DFT results

Task: estimate the r²SCAN+rVV10 result for BrHLu in P4/nmm.
Answer: energy of formation -1.1 eV/atom

Q: What does DFT-PBEsol give for NaCa3Cu2O6 in Cm?
A: The volume is 12 Å³/atom.